## HfAuAl (space group P-62m)
r²SCAN results
density of states within about 0.2 eV of the Fermi energy: 0.312 states/eV per atom
energy per atom referenced to the F-43m structure: -22.92 meV per atom

## LaPtSn (space group P-6m2), -3.6% biaxial strain in the (11-20) plane
rMS-RPBEl results
density of states within about 0.2 eV of the Fermi energy: 0.449 states/eV per atom
average Fermi velocity: 4.698 10⁵ m/s
mean in-plane stress (negative in compression): -4.344 GPa

## TaSi (space group Pnma), uniaxial [001] strain of -0.5%
GGA-PBEsol results
density of states within about 0.2 eV of the Fermi energy: 0.529 states/eV per atom
E$_{strained}$ − E$_{unstrained}$: 0.424 meV per atom
uniaxial stress (+ tensile, − compressive): -1.758 GPa

## Ca2BiSb2 (space group Immm), +1.2% biaxial strain in the (100) plane
SCAN results
density of states within about 0.2 eV of the Fermi energy: 0.413 states/eV per atom

## NbAuIn$_2$ (space group P4/mmm), constrained to the NbCuIn$_2$ lattice
GGA-PBEsol results
density of states within about 0.2 eV of the Fermi energy: 0.353 states/eV per atom
average Fermi velocity: 4.741 10⁵ m/s
directionally averaged bare plasma frequency: 4.396 eV
ω$_p$ (basal plane): 4.385 eV
ħω_p,c: 4.418 eV
ρ$_{0λ}$ averaged over transport directions: 19.47 10⁻¹⁶ Ω m²

## HfCrPt$_4$ (space group Pmmm), constrained to the HfMoPt$_4$ lattice
WC results
density of states within about 0.2 eV of the Fermi energy: 0.740 states/eV per atom
near-E$_F$ spin polarization: 24.34 %
largest atomic spin magnetic moment: 2.119 μB

## Ta2W3Nb2 (space group R-3m)
r2SCAN+SOC results
density of states within about 0.2 eV of the Fermi energy: 0.864 states/eV per atom

## V$_8$Au (space group I4/mmm), (001)-plane biaxial strain: +1%
r2SCAN+SOC results
density of states within about 0.2 eV of the Fermi energy: 0.974 states/eV per atom

## 1T-hafnium ditelluride, at 1 gigapascals
LDA results
density of states within about 0.2 eV of the Fermi energy: 0.320 states/eV per atom
average Fermi velocity: 5.822 10⁵ m/s

## IrNiSi$_2$ (space group Pmc2$_1$)
r2SCAN+SOC results
density of states within about 0.2 eV of the Fermi energy: 0.305 states/eV per atom

## In$_3$Al$_2$N$_4$As (space group R3m), (10-10)-plane biaxial strain: -1%
HSE results
density of states within about 0.2 eV of the Fermi energy: 0.047 states/eV per atom
E$_{strained}$ − E$_{unstrained}$: 2.090 meV per atom
mean in-plane stress (negative in compression): -2.239 GPa

## Cd$_4$SnS$_5$ (space group I4/mmm)
HSE results
density of states within about 0.2 eV of the Fermi energy: 0.067 states/eV per atom